Simulation summary

| crystal | space group | system | method | remark | formation energy [eV/atom] | expt. |
|---|---|---|---|---|---|---|
| Au2Al | Cmc21 | - | r2SCAN | - | -0.32 | Au2Al (phase not stated): formation enthalpy -25 kcal/mol (298 K) |
| monoclinic Sn2Ca2Ba2AsP3 | Cm | - | HSE06 | - | -0.92 | - |
| orthorhombic AgLaSrS2Te | Cmcm | - | r2SCAN+rVV10 | doubtful: it includes the strain energy of another functional's geometry | -1.75 | - |
| TiPt2Zn2 | C2/m | - | PET-OMat-S (machine-learned potential) | - | -0.62 | - |
| rhombohedral Bi3Ga2AlCs3H3 | R3 | - | PBEsol | - | -0.28 | - |
| W4Mo4Cr | Fmmm | - | vdW-DF-C09 | doubtful: it includes the strain energy of another functional's geometry | 0.04 | - |
| orthorhombic Cd2Li2RbCsTe4 | C222 | - | HSE06 | - | -1.02 | - |
| triclinic Sn6Te4S5 | P1 | - | LDA | doubtful: it includes the strain energy of another functional's geometry | -0.37 | - |
| tetragonal Au3Ca2Sr | P4/mmm | - | rev-vdW-DF2 | doubtful: it includes the strain energy of another functional's geometry | -0.81 | - |
| monoclinic InRuI6 | C2 | two-dimensional structure, 1 monolayer | rev-vdW-DF2 | - | -0.52 | - |
| hexagonal ZnPtSc | P-62m | - | PET-OMAD-S (machine-learned potential) | - | -0.91 | - |
| tetragonal ordered BaS0.8Te0.2 | I4/m | - | HSE06 | - | -2.21 | - |
| cubic W2TaTi | F-43m | - | r2SCAN+SOC | - | -0.01 | - |
| A15 Mo3Pt | Pm-3n | - | AM05 | doubtful: it includes the strain energy of another functional's geometry | -0.13 | - |
| orthorhombic AlCoLa | Pbcm | - | PET-OMat-S (machine-learned potential) | - | -0.36 | - |
| CaIn2Bi2 | P63/mmc | - | HSE06 | doubtful: it includes the strain energy of another functional's geometry | -0.39 | - |
| orthorhombic Ni5Cu3Ru | Imm2 | - | MACE-MPA-0 (machine-learned potential) | - | 0.11 | - |
| tetragonal Ir5Sc4Y | P4/mmm | - | N12 | doubtful: it includes the strain energy of another functional's geometry | -0.90 | - |
| monoclinic Pt2WMoNbSi6 | Cm | - | r2SCAN | - | -0.28 | - |
| tetragonal Ni2Sc3Mg | P4/mmm | - | r2SCAN | - | -0.35 | - |
| monoclinic SnAg2Sc2S6 | C2/m | - | r2SCAN+rVV10 | - | -1.23 | - |
| monoclinic Ag6Pd2Mg | C2/m | - | SOGGA | doubtful: it includes the strain energy of another functional's geometry | -0.14 | - |
| rhombohedral ZnMg5S5Se | R3 | - | PBEsol | - | -1.27 | - |
| monoclinic BiSn5Se6 | C2/m | - | r2SCAN | - | -0.35 | - |
| orthorhombic GaFe4WV2 | Pmmm | - | vdW-DF-cx | doubtful: it includes the strain energy of another functional's geometry | -0.08 | - |
| orthorhombic GaZnSr | Imm2 | - | r2SCAN | - | -0.43 | - |
| monoclinic Zn2Ge2P3Sb | C2 | - | HSE06 | - | -0.19 | - |
| Hf2Ta2AlC3 | P63/mmc | - | PBEsol | - | -0.80 | - |
| Fe5Pt2Pd2Ni | P4mm | - | r2SCAN | - | -0.19 | - |
| monoclinic U2SbAsSe2 | P21/m | - | PBEsol | - | -0.82 | - |
| triclinic InAlFe3Si3 | P-1 | - | PBEsol | - | -0.40 | - |
| triclinic GaRbBr6 | P1 | - | mBEEF | doubtful: it includes the strain energy of another functional's geometry | -1.13 | - |